GaAl3PNAs2 (space group Cm); BLYP (remark: doubtful: it includes the strain energy of another functional's geometry); E_mix (ref. GaAl₃N₂As₂ and GaAl₃P₂As₂, both Cmm2): 28.44 meV atom⁻¹